| Formula | Space group | Case | Functional | Remark | Result |
|---|---|---|---|---|---|
| Hf3Zr2CN4 | I4/mmm | - | r2SCAN-L | - | mean density of states in a window of roughly ±0.2 eV centred on EF 0.280 states/eV per atom |
| tetragonal Cu2MgSe4Sn | No. 121 | neutral Vac_Se center, 32-atom host supercell, chemical potentials taken from the elemental phases | r2SCAN | - | E_f 1.8 eV |
| (11-20)-oriented hexagonal AgLuSn surface | No. 186 | thickness t = 9.2 Å | SOGGA | - | mean density of states in a window of roughly ±0.2 eV centred on EF 0.262 states/eV per atom |
| Mo3B2 | P4/mbm | Cr substituting for Mo (12-fold site), 1 in 18 | r2SCAN | - | substitutional energy 0.0 eV |
| rhombohedral GeLa2MgO6 | No. 148 | Pb_Mg center, substituted fraction x = 1/4 | HSE06 | - | cell parameter a 5.646 Å; c-axis length 13.43 Å; average nearest-neighbor distance at the 6-coordinate dopant site 2.345 Å; lattice volume change on a per-atom basis 5.886 % |
| hexagonal AlPtTi | No. 194 | neutral Al_Ti center, 36-atom host supercell, chemical potentials taken from the elemental phases | PET-OMat-S (machine-learned potential) | - | E_f 0.6 eV |
| hexagonal GaNi3Te2 | No. 194 | 2D sheet, number of layers: 4 | v2-sregTM | - | mean density of states in a window of roughly ±0.2 eV centred on EF 0.613 states/eV per atom |
| monoclinic CaCu6Mg6 | No. 12 | Fe_Cu center (site 2 of 2), substituted fraction x = 1/12 | optB88-vdW | - | mean density of states in a window of roughly ±0.4 eV centred on EF 0.465 states/eV per atom; spin polarization around the Fermi energy -11.40 %; net μ_spin per cell 2.295 Bohr magnetons; max. atomic spin moment ms 2.431 Bohr magnetons |
| monoclinic Mo2Nb2S7Se | No. 6 | Br_S center (site 2 of 7), substituted fraction x = 1/14 | r2SCAN+D3(BJ) | - | cell parameter a 5.686 Å; b-axis length 3.279 Å; c-axis length 12.37 Å; average nearest-neighbor distance at the 3-coordinate dopant site 2.629 Å; lattice volume change on a per-atom basis 1.075 % |
| rhombohedral O3TiV | No. 148 | Cl_O center, substituted fraction x = 1/24 | PBEsol | - | theoretical energy separation between the highest filled and lowest empty states 0.000 eV |
| monoclinic AuCaGa | No. 12 | - | r2SCAN | - | minimum nearest-neighbour distance 2.586 Å |
| trigonal C3HfNbTa | No. 156 | Si_C center (site 5 of 6), substituted fraction x = 1/24 | OFR2 | doubtful: it includes the strain energy of another functional's geometry | substitutional energy 2.7 eV |
| NbMo2Se4Te2 | - | sheet | PBEsol | - | mean density of states in a window of roughly ±0.4 eV centred on EF 0.443 states/eV per atom |
| trigonal Pt5Se8Te2 | No. 164 | neutral Se_Pt center (site 2 of 3), 45-atom host supercell, chemical potentials taken from the elemental phases | r2SCAN+D3(BJ) | - | E_f 1.9 eV |
| orthorhombic Ni2Pd4Pt3 | No. 42 | - | PBEsol+DMFT | - | maximum long-time d-shell magnetic moment in the paramagnetic phase 0.537 Bohr magnetons; largest unscreened (instantaneous) d-shell local moment 1.063 Bohr magnetons; quasi-particle mass in units of the bare band mass 1.554 |
| orthorhombic FeSiTa | No. 62 | - | HSE06 | - | theoretical VBM–CBM gap 0.0 eV |
| tetragonal GaLa2Pd | No. 123 | - | r2SCAN+SOC | - | average volume per atom 26 Å3/atom |
| (10-10)-oriented hexagonal Ca2Ir3V surface | No. 194 | thickness t = 9.5 Å | vdW-DF-cx | - | workfunction 2.3 eV |
| cubic In3O8P2 | No. 220 | Si_P center, substituted fraction x = 1/8 | PBEsol | - | substitutional energy 0.5 eV |
| (100)-oriented orthorhombic Co2Sc2Zn surface | No. 71 | thickness t = 9.8 Å | MGGAC | - | workfunction 4.0 eV |
| (110)-oriented orthorhombic GePd surface | - | thickness t = 4.5 Å | r2SCAN+SOC | doubtful: the average over energy may be far from the value at the Fermi level itself, and can even change the other way | mean density of states in a window of roughly ±0.2 eV centred on EF 0.390 states/eV per atom |
| orthorhombic AlCHfZr2 | No. 36 | - | HSE06 | doubtful: it includes the strain energy of another functional's geometry | formation enthalpy -0.7 eV/atom |
| SrAg2Te2 | P-3m1 | (10-11) surface, 10.6 Å film | N12 | - | theoretical VBM–CBM gap 1.1 eV |
| InSnI3 | C2/m | - | PET-OMAD-S+D3(BJ) (machine-learned potential) | doubtful: it relaxed to a cell whose proportions differ from the given one's by over 8% | average volume per atom 35 Å3/atom |
| rhombohedral AuPd2RhSc4 | No. 166 | neutral Pd_Au center, cell size N_atoms = 32 | r2SCAN | - | average nearest-neighbor outward relaxation at the defect site -0.026 Å; largest displacement of a host atom 0.030 Å |
| monoclinic Cl6Hg3Se2Zr | No. 14 | neutral Vac_Hg center (site 2 of 2), cell size N_atoms = 24 | LDA | - | net μ_spin per cell 2 Bohr magnetons; max. atomic spin moment ms 0.447 Bohr magnetons |
| orthorhombic Ag2Au | No. 70 | Zn_Ag center (next to 8 Ag and 4 Au), substituted fraction x = 1/16 | r2SCAN | - | cell parameter a 5.853 Å; b-axis length 5.858 Å; c-axis length 24.13 Å; average nearest-neighbor distance at the 12-coordinate dopant site 2.867 Å; lattice volume change on a per-atom basis -0.784 % |
| (100)-oriented tetragonal CaGa4 surface | No. 139 | thickness t = 6.5 Å | HSE06 | - | mean density of states in a window of roughly ±0.2 eV centred on EF 0.402 states/eV per atom |
| monoclinic NbTa4V2 | No. 11 | - | r2SCAN | doubtful: it includes the strain energy of another functional's geometry | formation enthalpy 0.0 eV/atom |
| TaW3Mo8 | Immm | (001) surface, 4.7 Å film | r2SCAN | - | specific surface energy 3.8 J/m^2 |
| (110)-oriented cubic GaMgNiRu surface | No. 216 | thickness t = 4.2 Å | r2SCAN+rVV10 | - | workfunction 3.9 eV |
| (010)-oriented monoclinic HgPb5Te6 surface | No. 12 | thickness t = 13.5 Å | HISS | - | IP 5.1 eV |